Calculated properties

| formula | space group | system | functional | remark | result |
|---|---|---|---|---|---|
| C_S–V_S complex with both defects in the same S plane of free-standing monolayer 2H-WS2 | - | - | rev-vdW-DF2 | a lower bound, as the guest's own compounds aren't counted; not checked against measurements | E_form (neutral), W-rich, C from graphite 4.15 eV; E_form (neutral), S-rich, C from graphite 6.64 eV |
| surface Si vacancy on Si/Zr-terminated ZrSi(111) (CrB structure) | - | bulk-terminated, minimum-surface-energy termination | r2SCAN | this method missed its lab check on pure metals' adatoms; uses lower magnetic states in which it wasn't relaxed | migration energy barrier in the [1-10] direction 3.20 eV; sum of formation and migration energies for diffusion along [1-10], stoichiometric composition at 300 °C 5.34 eV; migration barrier across [1-10] 3.39 eV; sum of formation and migration energies for diffusion across [1-10], stoichiometric composition at 300 °C 5.53 eV |
| bixbyite In2O3 | Ia-3 | C on In's site, C2-symmetric In site, charge +1, C relaxed off the site, like an interstitial beside a vacancy, no free-carrier scattering, 1e20 defects/cm³ | PBEsol (partly with r2SCAN force constants) + T-matrix and Boltzmann transport | the same calculation in r2SCAN missed its lab check on dopants that give free carriers; the defect's scattering is probably a little low; rough, as an atom is too loosely held to be harmonic | lattice thermal conductivity (T = 300 K, boundary mean free path Λb = 20 nm) 2.83 W m⁻¹ K⁻¹; lattice thermal conductivity (T = 300 K, boundary mean free path Λb = 100 nm) 4.15 W m⁻¹ K⁻¹; lattice thermal conductivity (T = 300 K, boundary mean free path Λb = 1000 nm) 6.53 W m⁻¹ K⁻¹ |
| cubic yttrium(III) oxide | - | F_O defect, energetically preferred configuration in each charge state | r2SCAN | not checked against measurements | lowest diagonal component of the elastic dipole tensor in its principal axes, for charge state +1 and a Fermi level at the valence band edge (positive if it swells the crystal) 0.1 eV; second-largest principal value of the elastic dipole tensor Pij at q = +1 with the Fermi level at the valence band edge (positive sign for expansion) 1.2 eV; maximum principal elastic dipole, charge +1, EF − E_VBM = 0 (positive for expansion) 1.4 eV |
| amorphous SiO2 surface bearing 4.1 OH groups per nm² | - | reaction O-H* + Hf(NEtMe)4 → O-Hf(NEtMe)3* + HNEtMe (Hf(NEtMe)4 = tetrakis(ethylmethylamido)hafnium) at a full inhibitor layer of acetic acid (bound by AcOH + OH* → C2H3O2* + H2O; 3.4 per nm²), 1.45 nm² supercell, gas pressure 10 Pa | transition-state theory on r2SCAN+rVV10 | not checked against measurements; from a constrained structure, not a true saddle; one patch of a glass that a learned potential made; the slab has a lower form; with estimated vibrations | Ea(from adsorbed state, 250 °C) in the Arrhenius rate law 0.52 eV; log10 of the prefactor of the reaction from the adsorbed state in s⁻¹ at 250 °C 13.1; log10 of the rate constant from the adsorbed state in s⁻¹ at 250 °C 8.0; log10(k_rev/s⁻¹) at 250 °C 4.9; log10 of the reaction probability per surface collision at 250 °C -8.1 |
| the aqueous oxidation of the Si-Si bond of Si(OH)3-SiH2OH (a cluster model of silicon) by HO2⁻ | - | 3 further explicit waters, etchant at 1 mol/L, multistep oxidation | ωB97M-V/C-PCM//B3LYP-D4 | this method missed its lab check; the change with temperature is unreliable; rough, as its top isn't a saddle | base-10 logarithm of the per-bond Eyring rate in s⁻¹ at 80 °C and an etchant concentration of 1 mol L⁻¹ 8.4 |
| indium(III) phosphide | - | (V_In + V_P) complex, energetically preferred configuration in each charge state | DD-r2SCAN | - | lowest diagonal component of the elastic dipole tensor in its principal axes, for charge state +1 and a Fermi level at the valence band edge (positive if it swells the crystal) 0.3 eV; second-largest principal value of the elastic dipole tensor Pij at q = +1 with the Fermi level at the valence band edge (positive sign for expansion) 1.7 eV; maximum principal elastic dipole, charge +1, EF − E_VBM = 0 (positive for expansion) 4.2 eV |
| I-elimination step cyclo[C(CH2CH3)(SiI2)CHCHCHCH]* → cyclo[C(CH2CH3)(SiI)CHCHCHCH]* + I* on a NiSi(111) slab with Ni/Si termination | - | - | r2SCAN+rVV10//rev-vdW-DF2 | the same calculation in rev-vdW-DF2 missed its lab check | intrinsic activation energy of the surface step, from the adsorbed reactant 0.15 eV |
| t-phase ZrO2 (P42/nmc) with 6.25% Sc (cation-site basis) and 1.56% compensating O vacancies (O-site basis) | - | epitaxially strained to the (111) plane of the polar phase at +1% biaxial strain, in its own lowest-energy orientation, single Zr30Sc2O63 SQS | r2SCAN | the same calculation in r2SCAN+rVV10 missed its lab check | ⟨ε^S⟩, static relative permittivity 50.3; clamped out-of-plane static dielectric constant, with the fourfold axis tilted about 55° from the normal 36.9; lowest principal clamped static permittivity ε^S 19.3; middle principal static relative permittivity at fixed strain 48.2; greatest principal value of the static relative permittivity tensor at zero strain change 83.3 |
| the gas-phase reaction ZnMe(NEt2) → Zn(NEt2) + Me | - | - | a collision-limit estimate on r2SCAN-D4//PBE0-D3(BJ) | not checked against measurements | upper-bound log10 k(p→∞) at 200 °C, with k in s⁻¹ -14.7; upper-bound log10 k(p→∞) at 300 °C, with k in s⁻¹ -8.9; upper-bound log10 k(p→∞) at 400 °C, with k in s⁻¹ -4.9 |
| gaseous AlH2F⁺ | - | doublet, cation of: fluorodihydridoaluminium | ωB97X-D3(BJ) | - | charge on the Al atom from Hirshfeld population analysis (HPA) 1.01 e; Hirshfeld q_min(H) -0.01 e; most positive Hirshfeld charge on a single H atom 0.22 e; charge on the F atom from Hirshfeld population analysis (HPA) -0.22 e; Hirshfeld Nα − Nβ for the Al atom 0.20; minimum Hirshfeld spin population on any H atom 0.08 |
| zinc-blende AlP | F-43m | W on Al's site | DD-RSH-CAM | - | 0–0 transition energy for hole capture starting from charge state 0 1.73 eV; Franck-Condon shift dFC for capture of a hole by a center of charge 0 0.24 eV; mean phonon energy of the q → q + 1 hole-capture transition with q = 0 43 meV; lower-bound Huang-Rhys factor for capture of a hole by the defect with charge 0 5.6; ΔEb (classical, nonradiative hole capture, q = 0) 2.36 eV; free-to-bound emission peak (radiative hole capture, initial q = 0) 1.50 eV |
| Al(C2H5)* + H* → C2H6* + Al* on Al3Ta(110) (Al termination) | - | - | harmonic transition-state theory on r2SCAN+rVV10//rev-vdW-DF2 | the same calculation in rev-vdW-DF2 missed its lab check on barriers | log10 of the site-normalized backward rate constant in s⁻¹ at unit coverages, 300 °C -4.7 |
| amorphous InGaZnO4 of low density (5.24 g/cm³) | - | In atom (neighbours O at 2.10, 2.12, 2.13, 2.13 and 2.20 Å; nearest metal Ga at 2.91 Å; 2.89 Å from the defect) at interstitial H (charge +1; as a hydroxyl; nearest metals In at 2.6 Å, In at 2.6 Å, In at 2.9 Å, Ga at 3.1 Å and In at 3.1 Å) | HSE06 on r2SCAN geometries | such values missed their lab check, which had only other elements; a learned potential made the glass | ¹¹⁵In NQCC (C_Q) 265 MHz; EFG asymmetry parameter η 0.85 |
| amorphous InZnO_x (In/Zn = 1/1) | - | O atom (bonded to 3 In and 1 Zn at 2.04 to 2.34 Å), quenched sample no. 1, free of defects | HSE06 on r2SCAN geometries | such values missed their lab check; a learned potential made the glass | ¹⁷O quadrupole coupling constant (C_Q) 4.18 MHz |
| Zn/Hf co-substituted wurtzite AlN with cation-site fractions of 8.33% Zn and 8.33% Hf | - | zero stress, one Al40Zn4Hf4N48 special quasirandom structure (SQS) | LDA | the same calculation in r2SCAN+rVV10 missed its lab check | thickness coupling coefficient kt² 10.3 % |
| gas-phase reaction Fe(Me-amd)3 + H2O → Fe(OH)(Me-amd)2 + HMe-amd | - | Me-amd: N,N'-dimethylacetamidinato | transition-state theory on ωB97M(2)//PBE0-D3(BJ) | not checked against measurements; the saddle lies below the separated products; a ground state's spin is unsure; the barrier from the reactants' complex may be much higher | log10 of the rate per molecule in s⁻¹ at a co-reactant partial pressure of 100 Pa and 200 °C -0.1; log10 of the rate per molecule in s⁻¹ at a co-reactant partial pressure of 100 Pa and 300 °C 0.1; log10 of the rate per molecule in s⁻¹ at a co-reactant partial pressure of 100 Pa and 400 °C 0.3 |
| gas-phase reaction CH3Cl → CH3 + Cl | - | - | a collision-limit estimate on ωB97M-V//PBE0-D3(BJ) | not checked against measurements | upper-bound log10 k(p→∞) at 200 °C, with k in s⁻¹ -22.3; upper-bound log10 k(p→∞) at 300 °C, with k in s⁻¹ -15.5; upper-bound log10 k(p→∞) at 400 °C, with k in s⁻¹ -10.6 |
| elementary step CNH* → NH* + C* on Al3Ti(110) with Al termination | - | - | r2SCAN+rVV10//rev-vdW-DF2 | not checked against measurements | reaction energy relative to isolated adsorbed species, without coadsorbate interactions -0.95 eV |
| vapor-phase SiF2 insertion into a bond of SnCl4 producing Sn(SiClF2)Cl3 | - | - | r2SCAN-D4//ωB97X-D3(BJ) | the same calculation in ωB97M-V missed its lab check on activation energies | activation enthalpy ΔH‡ at 298 K for the singlet pathway from isolated reactants -11.4 kJ/mol |
| the first intermediate in the aqueous oxidation of the Si-As bond of SiH2(OH)-AsH2 (a cluster model of arsenic-doped silicon) by peracetic acid | - | 3 further explicit waters, etchant at 1 mol/L, multistep oxidation; at this point: with the bond whole after the oxidant has split | B3LYP-D4/C-PCM | - | length of the Si–As bond to the leaving group 2.404 angstrom |
| aqueous [Ga(CN)(H2O)5]²⁺ | - | octahedral, singlet, ligand bound by 1 C; ligand, in any protonation state: cyanide | ωB97M-V/SMD//B3LYP-D4 with 12 explicit outer waters | - | sum of IAO charges on the outer-shell water molecules 0.80 e |
| H-covered Si(110) surface, apart from the reacting sites | - | reaction GeH3C4H9(g) → GeH2C4H9* + H* (dissociative adsorption) at two bonded surface atoms (bare Si and bare Si), 1.25 nm² surface cell | r2SCAN+rVV10 | other bonds change too; the product isn't quite the equation's | difference in zero-point energy between the product and the separated reactants (product minus reactants) -0.02 eV |
| HfNiP | No. 62 | crystal structure from r2SCAN, cell edges b, a, c in order of increasing length | LAK | - | ballistic-limit conductance per cross-sectional area, current crossing the (111) plane 0.341 ×10¹⁵ S/m² |
| gas-phase dissociative ionization e⁻ + TeMeCl → TeCl⁺ + CH3 + 2 e⁻ | - | - | B2GP-PLYP-D3(BJ)//ωB97X-D3(BJ) | not checked against measurements | thermochemical reaction threshold ΔE(0 K) 10.98 eV |
| tetragonal (P42/nmc) Hf0.5Zr0.5O2:Ga,F with Ga at a cation-site fraction of 3.12% and F at an anion-site fraction of 1.56% | - | zero stress, one Zr16Hf15GaO63F special quasirandom structure (SQS) | HSE06 on r2SCAN+rVV10 geometries | not checked against measurements | calculated band gap (counting any defect levels) 5.98 eV |
| perovskite SrTiO3 with 1 Ti replaced by Hf in a supercell of 4 formula units | - | (110)-oriented film under 0% biaxial strain, space group P1, pseudocubic setting with a ≤ b | LDA | the same calculation in r2SCAN+rVV10 missed its lab check; for one orientation of the dopants; the cell is polar, so this may be a frozen ferroelectric's response; r2SCAN+rVV10 missed a lab check of how strain shifts anatase's soft mode; omits the quantum motion that keeps real SrTiO3 non-polar | soft-mode frequency along the a axis 87 cm⁻¹; frequency of the soft mode polarized along b 40 cm⁻¹; frequency of the c-polarised soft phonon 133 cm⁻¹; soft-mode fraction of the ionic dielectric constant along a 0.20; relative contribution of the soft mode to the lattice dielectric constant along b 0.13; soft-mode share of the c-axis lattice permittivity 0.15 |
| α-aluminium oxide | - | migration of the carbon interstitial, path: the lowest for long-range travel, charge -2 | r2SCAN | not checked against measurements | lowest principal value of the migration dipole tensor, P_saddle − ⟨P_ground⟩ with the ground state averaged over its orientations (positive when it dilates the lattice) -9.0 eV; intermediate principal component of the activation elastic dipole, saddle point minus orientation-averaged ground state (positive if it expands the crystal) 7.1 eV; largest eigenvalue of ΔPij = Pij(saddle) − ⟨Pij(ground state)⟩ averaged over orientations (positive for lattice expansion) 18.3 eV |
| gas-phase ion-pair formation e⁻ + InBr3(NHMe2) → InBr2(NHMe2)⁺ + Br⁻ + e⁻ | - | - | PBE0-D3(BJ)//ωB97X-D3(BJ) | not checked against measurements | thermochemical reaction threshold ΔE(0 K) 6.83 eV |
| H-transfer step from adsorbed HN(CH3)2 to the Ru(10-11) surface, HN(CH3)2* → CH3NHCH2* + H* | - | - | RPBE//rev-vdW-DF2 | - | intrinsic activation energy of the surface step, from the adsorbed reactant 0.68 eV; transition-state energy relative to the gas-phase reactant 0.08 eV |
| conversion of [Zr(O2)(OH)2(H2O)2] to [Zr(O2)2(H2O)4] by uptake of one H2O2 molecule in water | - | ligand, in any protonation state: peroxide | ωB97M-V/SMD//B3LYP-D4 with no outer waters | not checked against measurements, and ωB97M-V/SMD's mean absolute error on binding constants is 8.1 log units | log Keq at 25 °C 1.4; ΔG° of reaction at 25 °C -7.8 kJ/mol |
| SiH2(NHtBu)2 adsorbed on chlorinated monoclinic HfO2(-111), with 2.3 terminal Cl and 6.9 bridging Cl per nm² | - | molecular adsorbate, areal density 0.76 nm⁻² | r2SCAN+rVV10 | - | nearest nonbonded approach of adsorbate H to surface Cl 2.64 angstrom; largest-magnitude change in Si-H bond length on adsorption (signed) 0.012 angstrom |